First-principles data

Ga2B6N5P3 (P3m1) was studied in HSE06, where its calculated bandgap energy equals 1.2 eV.